Simulation summary

Within r²SCAN, a substitutional Sc dopant in Si (defect charge of -1) (remark: its structure depends on the supercell's size) is found to have a displacement of Sc from the lattice site of 0.05 Å.
Within r²SCAN, Sc replacing Al in AlN (charge state q = 0) is found to have a displacement of Sc from the lattice site of 0.06 Å.